* (11-20)-oriented MoWTi2C4 surface (R3m, no. 160), film 6.1 angstroms in thickness: DFT-PBEsol density of states within about 0.2 eV of the Fermi energy 0.449 states/eV per atom
* (001)-oriented Ir2Ta surface (I41/amd, no. 141), film 12.0 angstroms in thickness: hybrid DFT (HSE06) density of states within about 0.2 eV of the Fermi energy 0.426 states/eV per atom
* HfTa3Si2 (Fmm2), (110) surface, 4.4 Å film: DFT (r2SCAN) density of states within about 0.2 eV of the Fermi energy 0.722 states/eV per atom
* Zn3In (Cmcm), (110) surface, 9.7 Å film: DFT (r2SCAN) (remark: doubtful) density of states within about 0.2 eV of the Fermi energy 0.337 states/eV per atom
* (0001)-oriented Pt3V surface (P63/mmc, no. 194), film 8.9 angstroms in thickness: DFT-PBEsol density of states within about 0.2 eV of the Fermi energy 0.812 states/eV per atom, degree of spin polarisation around EF 37.73 %, largest atomic spin magnetic moment 1.105 μB
* (11-20)-oriented TaHfB4 surface (P6/mmm, no. 191), film 6.2 angstroms in thickness: HSE12s+SOC density of states within about 0.2 eV of the Fermi energy 0.226 states/eV per atom
* HfFeNiSi2 (I-4m2), (100) surface, 3.7 Å film: DFT (r2SCAN) (remark: doubtful) density of states within about 0.2 eV of the Fermi energy 0.528 states/eV per atom
* GaCu2Zr (P63/mmc, no. 194): DFT (r2SCAN) density of states within about 0.2 eV of the Fermi energy 0.419 states/eV per atom
* FeCaC, (100) slab, ~12 Å thick, indexed on the ordered crystal's axes, outermost Ca replaced by Y: hybrid DFT (HSE06) density of states within about 0.2 eV of the Fermi energy 0.341 states/eV per atom
* NiSbS (P213), (001) surface, 8.8 Å film: DFT (LDA) density of states within about 0.2 eV of the Fermi energy 0.459 states/eV per atom
* InAg2, (101) slab, ~8 Å slab cut parallel to {610} of the cubic parent structure, with Sn occupying the outermost In sites: WC (remark: doubtful) density of states within about 0.2 eV of the Fermi energy 0.364 states/eV per atom
* CoSc2Si2 (P4/mbm, no. 127): DFT-PBEsol density of states within about 0.2 eV of the Fermi energy 0.733 states/eV per atom